## HfO2 [P21/c], baddeleyite structure, axes a < b < c, β = 100°, in shear on (110) along [00-1], other stresses relaxed
r2SCAN meta-GGA results
separation of the hafnium–oxygen neighbours most extended by the load when sheared to 0% strain: 2.231 Å
separation of the hafnium–oxygen neighbours most extended by the load when sheared to 1.4% strain: 2.248 Å
separation of the hafnium–oxygen neighbours most extended by the load when sheared to 3.5% strain: 2.274 Å
separation of the hafnium–oxygen neighbours most extended by the load when sheared to 7% strain: 2.334 Å
separation of the hafnium–oxygen neighbours most extended by the load when sheared to 8.8% strain: 2.376 Å
separation of the hafnium–oxygen neighbours most extended by the load when sheared to 10.5% strain: 2.442 Å